Calculated properties

Within r2SCAN+rVV10, Bi3SbSe6 (Pmc21) is found to have a volume of 28.4 Å³/atom.

a (01-12)-oriented trigonal TmAl2Ge2 surface (No. 164) was studied in r2SCAN, where its surface energy equals 0.71 J/m2.